With r2SCAN, we obtain for F_O–Va_Ge in rutile GeO2 (P4_2/mnm) (charge state -3) a net Bader charge of one oxygen atom located 2.0 Å from the centre of the defect of -1.25 e, a net Bader charge of one germanium atom located 2.2 Å from the centre of the defect of 2.60 e, a 2-atom average of the O net atomic charge (Bader) at 2.2 Å from the defect center of -1.20 e, a net Bader charge of one oxygen atom located 2.4 Å from the centre of the defect of -1.27 e, a net Bader charge of one germanium atom located 2.6 Å from the centre of the defect of 2.60 e and a 4-atom average of the O net atomic charge (Bader) at 2.9 Å from the defect center of -1.29 e.